Computed values

Task: estimate the optB88-vdW//rev-vdW-DF2 result for the reaction H2O* + O* → 2 OH* on Si-terminated TaSi2(10-12) precovered with 11.8 O per nm² (1.53 nm² cell) (remark: the same calculation in rev-vdW-DF2 missed its lab check on clean surfaces' barriers; the layer has a lower arrangement that the search missed; the surface itself rearranges; the layer rearranges into a lower form than its reference; the barrier may be too low, as DFT didn't follow the whole path).
Answer: TS energy shift, covered minus clean surface, gas-referenced -0.35 eV

Task: estimate the DFT-r2SCAN result for a normal Ge–Ge bond with one extra F near the interface of Ge(001) with nitrided GeO2 (distance from interface 2 into the Ge: 1.1 Å) (remark: one site in one model; the passivant doesn't stay bonded at the defect; not checked against measurements).
Answer: fluorine binding energy relative to its interstitial position 7.0 Å into the germanium (Fermi energy at the conduction-band minimum of Ge, positive if favourable) 0.50 eV